Calculated properties

According to PBEsol, Cr6ScGe6 in P6/mmm has a theoretical band gap of 0.00 eV. At the r2SCAN level, a neutral O vacancy (site 2 of 4) in Li3AlGa2O6 in Cm (36-atom cell, from the pure elements) shows a formation energy of 3.31 eV. According to r²SCAN+D3(BJ), an antimony-on-selenium substitution (site 5 of 5) in TiHf3Se5Te3 in P3m1 (Sb doping level: 20%) has a lattice constant a of 3.740 Å, a lattice constant c of 26.35 Å, a mean distance from the doped site to its 3 nearest neighbours of 3.012 Å and a change in volume per atom of 0.958 %. According to DD-r²SCANH, Li4CdN2 in C2/m has a theoretical band gap of 1.75 eV.